Computed values

cubic gallium arsenide, Si-Si pair (SiAs–SiAs), charge -1, spin 1/2, about C2v symmetry, nucleus: As with 4 Ga at 2.44 to 2.48 Å, 4.01 Å from the atom with the most spin, mean of 4 alike by HSE06 hybrid DFT (remark: probably depends on the cell's size) -> ⁷⁵As nuclear quadrupole coupling constant -12.0 MHz, EFG asymmetry parameter η 0.34, net spin within the atom's Voronoi cell 0.015 electrons, spin-up minus spin-down p occupation in the atom's PAW sphere 0.009 electrons